Calculated properties

Q: What does hybrid DFT (HSE06) give for an H interstitial near where Al2SiO5 meets the (0001) face of GaN (0.3 Å from interface 2 toward the GaN bulk, N-polar GaN(000-1) in contact with Al2SiO5, +1 charge state bonded to 1 N, -1 charge state bonded to 1 Si) (remark: one site in one model)?
A: The net spin moment (charge state -1) is 0.00 μB, the length of the H atom's shortest bond, to Si (charge state -1) is 1.422 Å and the intrinsic atomic orbital (IAO) charge of the H atom (charge state -1) is -0.20 e.

Task: estimate the HSE06 on r2SCAN geometries result for a Zn atom (bonded to 4 O at 1.94 to 2.17 Å) in amorphous In-Zn-O with In:Zn = 1:3 (undefected host, quenched structure no. 5) (remark: such values missed their lab check; a learned potential made the glass).
Answer: quadrupole coupling C_Q of ⁶⁷Zn 26.8 MHz

Task: estimate the DFT (PBEsol) result for the band of the antisymmetric C-H stretch of CH3 bonded to C (one mode per cell) at the reacting site after the step Hf-O-H* + ZnEt2 → Hf-O-ZnEt* + C2H6 (earlier: HfCl4 binds at O-H and loses Cl as HCl, then H2O replaces the grafted group's Cl with OH, releasing HCl (three times)) on (101)-oriented alpha-cristobalite SiO2 with 4.9 Q3 Si-OH surface sites per nm² (slab model with a cell area of 1.6 nm²) (remark: not checked against measurements; another conformer than in r2SCAN+rVV10; the product may have lower forms; rough, from few k-points).
Answer: infrared intensity (per cell, summed over both in-plane directions) 23 km/mol

Q: What does DFT (r2SCAN) give for diffusive transport of ruthenium in the bulk of rhodium (remark: this method missed its lab check; not relaxed in its magnetic state)?
A: The energy of the pair of substitutional Ru and a vacancy on Rh sites above the most stable state of Ru there is 1.79 eV.

Task: estimate the LAK ΔSCF on r2SCAN geometries result for an O atom (bonded to 2 Si at 1.61 to 1.66 Å with an angle of 138°; 2.4 Å from the defect's centre; 3.7 Å into the amorphous SiO2 from the electrode's outer plane) at an O vacancy (1.9 Å into the amorphous SiO2 from the electrode's outer plane) in a stack of metal-insulator-metal stack (amorphous SiO2, TiN(001) electrodes, O excess of 1.7 atoms/nm²) (remark: atoms' shifts narrowly missed their lab check; one small model of the interface; the oxide's binding energies are probably too high).
Answer: core-level O 1s binding energy (from the Fermi level, calibrated to one measured line) 531.87 eV

Task: estimate the r2SCAN+rVV10 result for a gain peak (mostly the Mo-O stretch of O bonded to Mo) in the infrared difference spectrum (after less before, reacting groups only, field normal to the surface, 20 cm-1 line width) of the step MoO2Cl2 → MoO2Cl* + Cl* on pristine wurtzite ZnO(10-10) surface (slab model with a cell area of 1.3 nm²) (remark: not checked against measurements; the product may have lower forms).
Answer: infrared intensity gained (per cell, as that of one line of the same height) 58 km/mol

Task: estimate the PW6B95-D3(BJ)//ωB97X-D3(BJ) result for the product complex of the gas-phase protolysis Rh(Me-amd)(CO)2 + N2H4 → Rh(NH2NH)(CO)2 + HMe-amd (singlet; HMe-amd: N,N'-dimethylacetamidine, Me-amd: N,N'-dimethylacetamidinate) (remark: not checked against measurements).
Answer: enthalpy at 298 K relative to the separated reactants -15.7 kJ/mol

Task: estimate the TASK on r2SCAN geometries result for P-doped ZnO (P63mc, 2.78% of Zn sites substituted, 1.2×10²¹ cm⁻³) (neutral dopant array, unrelaxed cell (undoped r2SCAN lattice), site symmetry m, SOC off) (remark: the same calculation in HSE06 missed its lab check; another form is close in energy, and other methods may prefer it).
Answer: rise of the absorption edge (undoped host with as many electrons in rigid bands) 1.281 eV, optical effective mass (undoped host with as many electrons in rigid bands) 0.460 m_e and unscreened plasma energy (undoped host with as many electrons in rigid bands) 1.88 eV

Q: What does HSE06 on r2SCAN geometries give for an O atom (bonded to 2 In, 1 Ga and 1 Zn at 1.92 to 2.52 Å) in a-InGaZnO4 model prepared by cooling at 3 K/ps (undefected host, quenched structure no. 6) (remark: such values missed their lab check; a learned potential made the glass)?
A: The quadrupole coupling C_Q of ¹⁷O is -2.44 MHz.

Q: What does binary-encounter-Bethe (BEB) theory on G0W0 levels//ωB97X-D3(BJ) give for gaseous ReO2Cl2 (name: dichlorodioxorhenium) (remark: not checked against measurements)?
A: The total electron-impact ionization cross section at 70 eV is 13.7 Å², the total electron-impact ionization cross section at 100 eV is 13.6 Å², the total electron-impact ionization cross section at 200 eV is 11.1 Å², the total electron-impact ionization cross section at 500 eV is 6.69 Å² and the total electron-impact ionization cross section at 1000 eV is 4.10 Å².

Task: estimate the harmonic transition-state theory on RPBE//rev-vdW-DF2 result for the reaction Ir(MeCp)(cod)* → Ir(cod)* + (MeCp)* on Ir(111) precovered with 5.6 CO per nm² (1.61 nm² cell, cod: 1,5-cyclooctadiene) (remark: DFT didn't follow the whole path; may be too fast, as any rise to the separated fragments isn't counted; the reactant is unbound in this method, so this means little).
Answer: log10 of the forward rate constant in s⁻¹ (200 °C) -7.4, log10 of the forward rate constant in s⁻¹ (300 °C) -3.9 and log10 of the forward rate constant in s⁻¹ (400 °C) -1.5

Q: What does r2SCAN+rVV10 give for a near-interface Si dangling bond backed by three Si, Al2O3 on Si(001) (0.5 Å into the Si from interface 2, the lower (001) face of Si against Al2O3, total charge 0, reaction: among the atoms of Si• + HCl, a step that breaks O-H) (remark: one path at one site in one model; the path dips below its end; not checked against measurements)?
A: The energy of the final state relative to the neutral dangling bond alone and HCl in the gas is -0.04 eV.

Task: estimate the DFT (r2SCAN) result for interstitial Ta at the perfect 60° dislocation in Si (Fd-3m, No. 227) (Burgers vector 1/2⟨110⟩, line along ⟨110⟩, glide plane (111), core structure: glide set, with a 5/7 ring and its core atoms paired along the line, one defect per 15.4 Å of line) (remark: this method missed its lab check; the clean dislocation would itself be charged).
Answer: binding energy to the dislocation (positive if they attract, Fermi level at mid-gap, charge +1 at the core and 0 in the bulk) 0.79 eV

Task: estimate the HSE06 on r2SCAN geometries result for a Ga atom (bonded to 6 O; 2.60 Å from the defect) at interstitial H (charge +1; as a hydroxyl; nearest metals In at 2.6 Å, Ga at 2.6 Å, Ga at 2.7 Å, In at 2.9 Å and In at 2.9 Å) in amorphous In-Ga oxide (In:Ga = 3:1) (remark: such values missed their lab check; a learned potential made the glass).
Answer: quadrupole coupling C_Q of ⁷¹Ga 15.0 MHz

Task: estimate the PBEsol on r2SCAN geometries result for dissolved Re in HfB2 (P6/mmm) (rich limits set by the pure elements or spontaneous vacancies, ignoring other compounds) (remark: not checked against measurements; may not be converged with the cell's size; this route is in doubt).
Answer: equilibrium activation energy of diffusion as an interstitial, from its most stable site (Hf-rich) 10.96 eV and equilibrium activation energy of diffusion as an interstitial, from its most stable site (B-rich) 14.19 eV

Q: What does HSE06 ΔSCF on r2SCAN geometries give for a Ca-on-Ga substitution complexed with a Be-on-Ga substitution in beta-Ga2O3 (C2/m, No. 12) (charge 0, on the Ga site with 4 O at 1.84 to 1.87 Å and the Ga site with 6 O at 1.94 to 2.08 Å, atom: O with 1 O at 1.51 Å, 1 Be at 1.72 Å, 1 Ga at 2.16 Å and 1 Ca at 2.40 Å, 1.7 Å from the defect) (remark: such values missed their lab check)?
A: The core-level O 1s binding-energy shift (relative to the same site in the perfect crystal) is 2.27 eV and the core-level O 1s binding-energy shift (relative to the mean over O's sites in the perfect crystal) is 2.04 eV.

Q: What does HISS + transition-state theory with a kT/h prefactor give for oxygen vacancy (V_O) close to the interface between amorphous La2O3 and amorphous SiO2 (1.5 Å into the amorphous La2O3 from interface 2, total charge +1, reaction: H in the O vacancy → the vacancy + H on a nearby anion) (remark: one path at one site in one model; a lower spin state wasn't relaxed; not checked against measurements)?
A: The log10 of the zero-point-corrected forward rate per second (at 125 °C) is -22.2, the log10 of the zero-point-corrected forward rate per second (at 400 °C) is -7.6, the log10 of the zero-point-corrected reverse rate per second (at 125 °C) is 5.9 and the log10 of the zero-point-corrected reverse rate per second (at 400 °C) is 9.0.

Task: estimate the HSE06 (relaxed in HSE06) result for Cl-doped amorphous Ga-Zn-O (one Cl_O, Ga:Zn = 5:1) (site: O, original bonds: O–Ga 1.79 Å, O–Ga 1.88 Å, O–Ga 1.91 Å) (remark: a learned potential made the glass; not checked against measurements; one site in one model).
Answer: reaction energy of filling the O vacancy (negative if favourable) (from ½Cl2, charge 0 when empty and +1 when filled, Fermi level at the conduction band minimum) 0.36 eV

Task: estimate the DD-r2SCAN result for N on O's site next to Zr on La's site in hexagonal La2O3 (P-3m1) (in its lowest form at each charge) (remark: not checked against measurements).
Answer: relaxation volume (charge 0) -3.7 Å³, slope of the formation energy with tensile biaxial strain in the (001) plane (charge 0) 83 meV/% and slope of the formation energy with tensile strain under uniaxial stress along [100] (charge 0) 16 meV/%

Task: estimate the DFT (PBEsol) result for a rock-salt MgO supercell with 8 of its 16 Mg atoms replaced by Zn (one SQS realization, zero-stress geometry, s.g. P1, a ≤ b ≤ c in pseudocubic notation) (remark: not checked against measurements).
Answer: lattice constant a 4.238 Å, lattice constant b 4.240 Å, lattice constant c 4.240 Å, volume per formula unit 19.05 Å³ and largest deviation of a cell angle from 90° 0.1 degrees

Q: What does r2SCAN+rVV10 give for the H-covered 4H-SiC(000-1) face (H:C = 1:1 in the top layer) after 3.1 H per nm² are replaced by I (in-plane supercell area: 0.98 nm2) (remark: from a provisional projection; on the hexagonally stacked one of this polytype's two terraces)?
A: The mean I-C ICOHP (added I bonded to 1 C) is -4.83 eV and the mean I-C bond order ICOBI (added I bonded to 1 C) is 0.91.

Q: What does hybrid DFT (HSE06) give for a Sc-on-Hf substitution complexed with a Mg-on-Hf substitution in monoclinic HfO2 (charge 0, spin 1/2, about C1 symmetry, nucleus: O with 1 O at 1.33 Å, 1 Mg at 2.28 Å and 1 Hf at 2.31 Å, 1.33 Å from the atom with the most spin)?
A: The isotropic ¹⁷O hyperfine coupling a is -40.4 MHz, the axial ¹⁷O hyperfine coupling b (A∥ = a + 2b) is -78.1 MHz, the net spin on the atom (in its Voronoi cell) is 0.435 electrons, the net s spin on the atom (in its PAW sphere) is 0.008 electrons and the net p spin on the atom (in its PAW sphere) is 0.366 electrons.

Q: What does DFT (r2SCAN) give for Ir migration by the vacancy mechanism in NbAl3 (I4/mmm) (on Al's site, paired with a vacancy of Al, rich limits set by the pure elements or spontaneous vacancies, ignoring other compounds) (remark: this method missed its lab check; diffusion in real samples may be far faster)?
A: The activation energy of diffusion with equilibrium vacancies (Nb-rich) is 3.71 eV and the activation energy of diffusion with equilibrium vacancies (Al-rich) is 4.35 eV.

Q: What does ωB97X-D3(BJ) give for the gas-phase protolysis Ti(CH3CH(CH3)O)4 + HCl → Ti(CH3CH(CH3)O)3Cl + CH3CH(CH3)OH?
A: The reaction entropy at 298 K and 1 bar is 36.4 J/(mol K) and the zero-point contribution to the reaction enthalpy is 11.8 kJ/mol.